Calculated properties

Ba2HgO3 (R-3m) by MACE-MPA-0 (machine-learned potential) (remark: without LO-TO splitting) => highest optical phonon frequency at Γ 651 cm⁻¹
ordered NaHgTe<sub>0.5</sub>Se<sub>0.5</sub> (C2/m) by DFT-HSE06 (remark: doubtful: it relaxed to a cell whose proportions differ from the given one's by over 8%) => calculated band gap 1.9 eV
AlAuZr (P6<sub>3</sub>/mmc), -3% strain applied along the [11-20] axis by DFT-HSE06 (remark: without LO-TO splitting) => highest optical phonon frequency at Γ 358 cm⁻¹
CuAlSnSe4 (I-4) by BLYP => calculated band gap 0.7 eV [experimental value: CuAlSnSe4 (tetragonal): band gap = 1.9 eV]
SnAg<sub>2</sub>Te<sub>3</sub> (Cmc2<sub>1</sub>) by AM05 (remark: doubtful: it includes the strain energy of another functional's geometry) => formation energy per atom -0.1 eV atom⁻¹
TaPt3 (P4/mmm) by PET-MAD-S 1.6 (machine-learned potential) => formation energy per atom -0.4 eV atom⁻¹
CoTaGe (P4/nmm), -0.75% strain applied along the [001] axis by SevenNet-l3i5 (machine-learned potential) => V/N 14 Å^3/atom
ordered Ga<sub>0.5</sub>Al<sub>2.5</sub>N<sub>2</sub>P (P3m1), 4.5 GPa by DFT-PBEsol (remark: without LO-TO splitting) => highest optical phonon frequency at Γ 730 cm⁻¹
CdCuZn2 (P4/mmm) by SCAN => DOS near E<sub>F</sub> (about ±0.2 eV) 0.180 states/eV per atom
Cs<sub>3</sub>SO<sub>4</sub>Cl (P-43m) by SevenNet-0 (machine-learned potential) => longitudinal sound velocity v<sub>l</sub> (polycrystalline) 3.432 km s⁻¹, S-wave velocity of the polycrystalline material 1.616 km s⁻¹, θ<sub>D</sub>^el 178.8 K
AlSbSiS (P3m1) by PBEsol0 => calculated minimum direct energy gap 2.031 eV
Mg3Au2In (P4/mmm) by OFR2 => V/N 19 Å^3/atom
MoNbTiP<sub>3</sub> (R3) by DFT-PBEsol (remark: without LO-TO splitting) => highest optical phonon frequency at Γ 400 cm⁻¹
SnZrSe<sub>3</sub>Te (P3m1) by rVV10 => formation energy per atom -0.7 eV atom⁻¹
CsCdCuSe2 (Cmme) by DFT-PBEsol => formation energy per atom -0.7 eV atom⁻¹
NbCdCl4 (C2/m) by HSE06+D3(BJ) => frequency of the lowest Γ-point optical mode (negative values denote imaginary frequencies) 25.15 cm⁻¹
Hf<sub>2</sub>PbSrO<sub>6</sub> (Imm2), -2% strain applied along the [001] axis by DFT-r2SCAN => calculated minimum direct energy gap 4.176 eV
In<sub>3</sub>Te<sub>4</sub> (R-3m) by HSE06+D3(BJ) => V/N 29 Å^3/atom
TaYN<sub>2</sub>O (Fmm2) by MACE-MPA-0 (machine-learned potential) (remark: without LO-TO splitting) => highest optical phonon frequency at Γ 931 cm⁻¹
RhIrRuTa (Pmmm) by DFT-PBEsol => frequency of the lowest Γ-point optical mode (negative values denote imaginary frequencies) 127.9 cm⁻¹, electron-phonon coupling strength λ 0.366, electron mean free path λ (300 K) 9.493 nm
SnCdPb<sub>4</sub>Se<sub>6</sub> (P-3m1) by N12 (remark: doubtful: the gap is so narrow that the bands may be inverted) => orientationally averaged effective hole mass (harmonic average) 0.168 mₑ
ordered In<sub>0.5</sub>Al<sub>0.5</sub>As<sub>0.75</sub>Sb<sub>0.25</sub> (Pmm2) by PET-OMat-S (machine-learned potential) => V/N 28 Å^3/atom
Ti4RuCu (P4/mmm) by DFT-r2SCAN => V/N 15 Å^3/atom
Cu2Ag2Al (I4/mmm) by r2SCAN+SOC => DOS near E<sub>F</sub> (about ±0.2 eV) 0.242 states/eV per atom